r2SCAN ΔSCF on r2SCAN+rVV10 geometries predicts that a C atom (in C4H10AlO; bonded to H, O and 2 C) of reacted AlMe2(OiPr) (split into C4H10AlO (on W) and CH3 (on W)) on clean W(110) surface (coverage = 0.88/nm2) (remark: its lab check passed, but had no case like this; other products may be lower) has a C 1s core-level binding energy (CLBE, Fermi-level reference, aligned to one measured peak) of 286.60 eV.
r2SCAN on r2SCAN+rVV10 geometries gives one NH3 molecule in amorphous SiO2 network averaging 1/6 OH group per Si atom (model stoichiometry Si36O75H6) (at the bottleneck in one periodic cell, closest contact 2.01 Å between H of the gas and O of the glass, opening centred 0.6 Å from the nearest atom of the undisturbed structure) (remark: not checked against measurements; the glass is a bond-switching model; what the saddle joins is unconfirmed; the barrier is only a lower bound for its path; a lower path may be missing) a permeation activation energy E_P (maximum along the most favorable pathway through the glass, measured from the free gas) of 0.74 eV and an activation energy for diffusion, from the most stable site to the top of the easiest path through the glass of 1.39 eV.